Task: estimate the PBEsol+U+V (U and V by linear response) result for tetragonal LiMnO2 [I41/amd].
Answer: DFT+U+V bandgap Eg (PBEsol functional) 2.48 eV